First-principles data

orthorhombic BiO(IO3) (bismuth oxyiodate) in Pca21, on the r2SCAN+rVV10 structure
functional: G₀W₀@HSE06
theoretical least direct gap: 4.46 eV